Simulation summary

formula  symmetry  system  functional  remark  result
LiO  P42/mnm  -  DFT (LDA)  -  lowest ω_opt(Γ) (< 0 if imaginary) 98.69 cm-1; ε_∞ (isotropic average) 2.608; directionally averaged long-wavelength refractive index 1.615; birefringence n_∥ − n_⊥ relative to the optic axis -0.151
MnCuGa  P6_3/mmc, hexagonal  +1.6% equibiaxial strain in (11-20)  SevenNet-l3i5 (machine-learned potential)  -  lowest ω_opt(Γ) (< 0 if imaginary) 45.99 cm-1
Nb2MoIr  Fm-3m  -  DFT-PBEsol  -  average volume per atom 16 Å³/atom
ordered Cd0.2Hg0.2Zn0.6Te  R3m, rhombohedral  -  DFT-PBEsol  doubtful: the k-mesh, or the interpolation on it, may be too coarse  lattice thermal conductivity κ_L along c at 300 K 1.598 W/m·K